Calculated properties

Lu16W7ReO47N in P1 by r2SCANh → density 9.77 g/cm3, decomposition energy (negative if stable) 31 meV per atom
Hf2Ta13Hg3 in Cmm2 by r2SCAN meta-GGA → density 16.13 g/cm3, decomposition energy (negative if stable) 57 meV per atom, cohesive energy (E_coh) 6.51 eV atom⁻¹, electronic density of states at the Fermi level N(EF) 0.85 per eV per atom
RbCa23Zr3TaO32 in Amm2 by r2SCAN0 → density 3.75 g/cm3, decomposition energy (negative if stable) 35 meV per atom
cobalt orthoborate in Pnnm by r2SCAN meta-GGA → density 4.72 g/cm3, cohesive energy (E_coh) 5.75 eV atom⁻¹
Ba3Rh2O9 in R-3c by r2SCAN meta-GGA → density 6.31 g/cm3, decomposition energy (negative if stable) -16 meV per atom, cohesive energy (E_coh) 4.84 eV atom⁻¹
U2ZrN3 in P-3m1 by r2SCAN meta-GGA → density 12.23 g/cm3, decomposition energy (negative if stable) 3 meV per atom, cohesive energy (E_coh) 6.86 eV atom⁻¹, electronic density of states at the Fermi level N(EF) 0.48 per eV per atom
YZrRe3Ir in P63mc by r2SCAN meta-GGA → density 14.51 g/cm3, cohesive energy (E_coh) 7.07 eV atom⁻¹, electronic density of states at the Fermi level N(EF) 0.579 per eV per atom
La in P4132 by r2SCAN+rVV10 → density 6.35 g/cm3, decomposition energy (negative if stable) 93 meV per atom, cohesive energy (E_coh) 4.15 eV atom⁻¹, electronic density of states at the Fermi level N(EF) 1.10 per eV per atom; vs expt.: La (P63/mmc): cohesive energy = 103.1 kcal/mol (heat of vaporization at 0 K); La (hcp, P63/mmc): density = 6.17 g/cm³
AuScO2 in P63/mmc by r2SCAN meta-GGA → density 8.24 g/cm3, decomposition energy (negative if stable) 15 meV per atom, cohesive energy (E_coh) 5.69 eV atom⁻¹
NaSrZnSiC6 in P-3m1 by r2SCAN meta-GGA → density 3.27 g/cm3, decomposition energy (negative if stable) 24 meV per atom, cohesive energy (E_coh) 5.61 eV atom⁻¹, electronic density of states at the Fermi level N(EF) 0.18 per eV per atom
BaSm2ZnSe5 in I4/mcm by r2SCAN+rVV10 → density 6.47 g/cm3, decomposition energy (negative if stable) 41 meV per atom
Zr3N2S2 in R-3m by r2SCAN+D4 → density 5.43 g/cm3, decomposition energy (negative if stable) 171 meV per atom, electronic density of states at the Fermi level N(EF) 0.29 per eV per atom
Zr4NbMo12SbO48 in P31m by r2SCAN+rVV10 → density 4.17 g/cm3, decomposition energy (negative if stable) 46 meV per atom, cohesive energy (E_coh) 6.06 eV atom⁻¹
Sc2Si2S7 in P21/c by r2SCAN meta-GGA → density 2.67 g/cm3, decomposition energy (negative if stable) 128 meV per atom, cohesive energy (E_coh) 4.75 eV atom⁻¹
Be2Zn3Al5As5Te5 in P-4 by r2SCAN meta-GGA → density 4.62 g/cm3, decomposition energy (negative if stable) 41 meV per atom, cohesive energy (E_coh) 3.32 eV atom⁻¹
Ba2Y2Bi3 in R-3m by r2SCAN+rVV10 → density 6.30 g/cm3, decomposition energy (negative if stable) 141 meV per atom, cohesive energy (E_coh) 3.95 eV atom⁻¹, electronic density of states at the Fermi level N(EF) 0.08 per eV per atom
D0a NbPt3 by r2SCAN meta-GGA → density 18.00 g/cm3, decomposition energy (negative if stable) -77 meV per atom, cohesive energy (E_coh) 6.59 eV atom⁻¹, electronic density of states at the Fermi level N(EF) 0.56 per eV per atom
Nb18O19 in P4/mmm by r2SCANh → density 7.24 g/cm3, decomposition energy (negative if stable) 30 meV per atom
4H-silicon carbide by r2SCAN+rVV10 → density 3.23 g/cm3, decomposition energy (negative if stable) -318 meV per atom, cohesive energy (E_coh) 6.59 eV atom⁻¹; vs expt.: density = 3.21 g/cm³ (mixed 4H and 6H, ceramic, sintered with 1.5 wt% C added, about 0.6 wt% O in powder); SiC (phase not stated): cohesive energy = 294.9 kcal/mol
Pb3ZrTi2O12 in P2/c by r2SCAN+rVV10 → density 7.67 g/cm3, decomposition energy (negative if stable) 18 meV per atom, cohesive energy (E_coh) 5.55 eV atom⁻¹
Ti4Al2Bi in I4/mmm by r2SCAN meta-GGA → density 6.02 g/cm3, decomposition energy (negative if stable) 23 meV per atom, cohesive energy (E_coh) 4.37 eV atom⁻¹, electronic density of states at the Fermi level N(EF) 0.73 per eV per atom
KLaMgWO6 in Pc by r2SCAN meta-GGA → density 6.45 g/cm3, decomposition energy (negative if stable) 17 meV per atom, cohesive energy (E_coh) 6.03 eV atom⁻¹
SmIr2Si2 in I4/mmm by r2SCAN meta-GGA → density 11.72 g/cm3, decomposition energy (negative if stable) -97 meV per atom, electronic density of states at the Fermi level N(EF) 0.38 per eV per atom
CsBa4Ge3 in I4/mcm by r2SCAN+rVV10 → density 4.86 g/cm3, decomposition energy (negative if stable) 100 meV per atom, cohesive energy (E_coh) 3.25 eV atom⁻¹, electronic density of states at the Fermi level N(EF) 0.53 per eV per atom
Ta2Sb3Se2S2 in P-1 by r2SCAN+D4 → density 6.95 g/cm3, decomposition energy (negative if stable) 36 meV per atom, electronic density of states at the Fermi level N(EF) 0.27 per eV per atom
Sr3IrO6 in R-3c by r2SCAN meta-GGA → density 5.97 g/cm3, decomposition energy (negative if stable) 14 meV per atom, cohesive energy (E_coh) 5.25 eV atom⁻¹
Mg8TiHg5Zn2 in Pmm2 by r2SCAN meta-GGA → density 7.31 g/cm3, decomposition energy (negative if stable) 106 meV per atom, cohesive energy (E_coh) 1.61 eV atom⁻¹, electronic density of states at the Fermi level N(EF) 0.33 per eV per atom
Al2Te5 in C2/c by r2SCAN+rVV10 → density 4.82 g/cm3, decomposition energy (negative if stable) 15 meV per atom
SmTaON2 in Pmn21 by r2SCAN meta-GGA → density 9.83 g/cm3
Mn5As4 in P-43m by r2SCAN meta-GGA → density 5.93 g/cm3, decomposition energy (negative if stable) 108 meV per atom, cohesive energy (E_coh) 3.40 eV atom⁻¹, electronic density of states at the Fermi level N(EF) 0.31 per eV per atom
SrNiO3 in P-3c1 by r2SCAN+U → density 5.38 g/cm3, decomposition energy (negative if stable) -45 meV per atom
SrPb2NdAlTi3O12 in C2/c by r2SCAN meta-GGA → density 7.14 g/cm3, decomposition energy (negative if stable) 35 meV per atom